{"formula": "lanthanum gold zinc germanide LaAu2ZnGe2", "sg": "P-3m1", "xc": "HSE06", "E_f [eV atom⁻¹]": -0.51}
{"formula": "Pt3GeSi2", "sg": "Cm", "xc": "optB86b-vdW", "D(E) averaged from about 0.2 eV below to about 0.2 eV above EF [states/eV per atom]": 0.382}
{"formula": "InTi2C MAX phase", "case": "uniaxial strain ε = -0.75% along [0001]", "xc": "HSE06", "remark": "without LO-TO splitting", "highest Γ-point phonon frequency [1/cm]": 652}
{"formula": "rubidium potassium thallium iodide RbK3Tl2I6", "sg": "C2", "xc": "PBEsol", "ε(0)": 9.7}
{"formula": "Au2HgSiS3Te", "sg": "Cm", "xc": "r2SCAN", "theoretical bandgap energy [eV]": 0.42}
{"formula": "cesium magnesium copper selenide CsMgCuSe2", "sg": "Cmme", "xc": "MS-B86bl", "E_f [eV atom⁻¹]": -0.94}
{"formula": "Ni-Cu-In compound NiCu2In4", "sg": "R-3m", "xc": "r2SCAN", "mass density [g/cm^3]": 7.959, "average nearest-neighbor distance ⟨dNN⟩ [Å]": 2.559, "a [Å]": 4.225, "c-axis lattice parameter [Å]": 26.12, "mean bond length between the Cu site and its 8 nearest neighbours [Å]": 2.686}
{"formula": "tin diselenide (SnSe2)", "sg": "R3m", "xc": "optPBE-vdW", "D(E) averaged from about 0.2 eV below to about 0.2 eV above EF [states/eV per atom]": 0.438, "average Fermi velocity [10⁵ m/s]": 5.898}